Task: estimate the r2SCAN+rVV10 result for the ligand transfer O* + PCl3 → O-PCl2* + Cl*, which hands Cl to a top Mo atom (originally bonded to 6 O) on bare α-MoO3(010) (1.29 nm² cell) (remark: a structure isn't fully relaxed; its electronic state is in doubt; the slab may be too thin).
Answer: new Cl–Mo bond length in the product 2.34 Å and new P–O bond length in the product 1.54 Å